Calculated properties

r2SCAN ΔSCF on r2SCAN+rVV10 geometries gives a surface Co atom (bonded to 9 Co, and to Si of the adsorbate; level with the adsorbate-free surface's top heavy atom; one of 3 alike) beside reacted SiMe3Cl (split into C2H6Si (on Co), CH3 (on Co) and Cl (on Co)) on pristine Co(0001) (surface concentration Γ = 1.19 nm⁻²) (remark: its lab check passed, but had no case like this; other products may be lower; about the mean of a spin-split line) a Co 2p3/2 binding energy shift relative to the substrate peak of 0.00 eV, an initial-state contribution to the Co 2p3/2 core-level shift relative to the substrate peak of -0.14 eV and a Co 2p3/2 XPS shift due to final-state effects, measured from the substrate's own peak of 0.14 eV.

r2SCAN ΔSCF on r2SCAN+rVV10 geometries gives a surface Co atom (bonded to 7 Si, and to Si of the adsorbate; 0.5 Å below the adsorbate-free surface's top heavy atom) beside reacted SiH4 (split into SiH3 (on Co) and H (on Co and Si)) on adsorbate-free CoSi<sub>2</sub>(111) cut to expose an intact Si-Co-Si sandwich layer (surface concentration Γ = 0.91 nm⁻²) (remark: its lab check passed, but had no case like this; other products may be lower) a Co 2p3/2 binding energy shift relative to the substrate peak of 0.00 eV, an initial-state contribution to the Co 2p3/2 core-level shift relative to the substrate peak of 0.10 eV and a Co 2p3/2 XPS shift due to final-state effects, measured from the substrate's own peak of -0.10 eV.